First-principles data

With r²SCAN+rVV10, we obtain for a loss peak (mostly the symmetric C-H stretch of CH3 bonded to C) in the infrared difference spectrum (after less before, reacting groups only, field normal to the surface, 20 cm-1 line width) of the step O-H* + (O)2Hf(NEtMe)2* → (O)3Hf(NEtMe)* + HNEtMe (earlier: Hf(NEtMe)4 binds at O-H and loses NEtMe as HNEtMe, then the grafted group loses NEtMe as HNEtMe to another O-H) on a-SiO<sub>2</sub> surface at a coverage of 4.1 OH/nm² (cell area 1.5 nm²) (remark: such values missed their lab check in r2SCAN+rVV10; one small patch, and a learned potential made the glass; the product may have lower forms) a harmonic vibrational wavenumber ν̃ of 2996 cm^-1.